First-principles data

formula & space group & case & functional & remark & result \\
\hline
Sc2PtSn & - & (110)-cut slab, ~9 Å thick, indexed on the ordered crystal's axes, outermost Sc replaced by Hf & MS-B86bl & - & work function 3.86 eV \\
Sc4WRu5 & No. 123 & (101) face, 12.3 Å thick film & DFT-PBEsol & - & calculated band gap 0.00 eV \\
Tl3AsSe2S & No. 8 & - & DFT-PBEsol & - & volume 27.1 Å³/atom \\
TlCrOsO6 & P312 & - & DFT (LDA) & doubtful: the moment doesn't fit the electron count, so bands are partly filled on this k-mesh & largest spin moment on one atom 1.415 μB \\